First-principles data

With PBE0-D3(BJ), we obtain for the gas-phase reaction SeClBr → SeCl + Br a reactant Se-Br distance to the leaving group of 2.297 angstrom, a summed Wiberg-Mayer bond order to the departing ligand of 0.99, a k$_{rel}$ (relaxed force constant) of the bond undergoing dissociation of 222 N/m, a QTAIM charge of the leaving ligand in the reactant of -0.18 e and a vertical electronic dissociation energy (unrelaxed fragments) of 231 kJ mol⁻¹.